| Compound | Symmetry | Method | Result |
|---|---|---|---|
| CuNbSe2 (copper niobium selenide) | No. 58 | HSE06 | theoretical least direct gap 0.89 eV; theoretical band gap with spin-orbit coupling 0.22 eV |
| Zn2Ag4Br7Cl | No. 215 | HSE06 | theoretical least direct gap 2.73 eV |
| Mg5FeGeO8 | Immm | HSE06 | theoretical least direct gap 3.35 eV; density 4.19 g/cm³ |
| NaCaSb (sodium calcium antimonide) | No. 129 | HSE06 | theoretical least direct gap 1.96 eV |
| Al17Lu4Gd8Si3O45N3 | No. 1 | HSE06 | theoretical least direct gap 4.90 eV; theoretical band gap with spin-orbit coupling 4.89 eV |
| half-Heusler HfPtGe | F-43m | HSE06 | theoretical least direct gap 2.02 eV |
| Ca2NiHfO6 | P21/c | HSE06 | theoretical least direct gap 2.62 eV |
| Re2TcI9 | P21/m | HSE06 | theoretical least direct gap 1.24 eV; theoretical band gap with spin-orbit coupling 1.08 eV |
| As2S7 | No. 44 | r2SCAN+rVV10 | theoretical least direct gap 1.99 eV |
| Ge3Ir2Te3 | No. 148 | HSE06 | theoretical least direct gap 1.29 eV; theoretical band gap with spin-orbit coupling 1.28 eV |
| Zn3SeS2 | No. 9 | HSE06 | theoretical least direct gap 2.90 eV; theoretical band gap with spin-orbit coupling 2.83 eV; density 4.48 g/cm³; energy above competing phases 6 meV/atom |
| TiAlTlGeO6 | No. 5 | HSE06 | theoretical least direct gap 5.55 eV; theoretical band gap with spin-orbit coupling 5.30 eV |